Simulation summary

## BH3 adsorbate on Ir(111) with a preadsorbed Me-amd density of 2.5 nm⁻², 1.61 nm² cell, Me-amd: N,N'-dimethylacetamidinate
rev-vdW-DF2 results
nearest surface Ir distance from adsorbate B: 2.14 Å
nearest surface Ir distance from adsorbate H: 1.83 Å
longest boron-hydrogen bond length in the adsorbate: 1.33 Å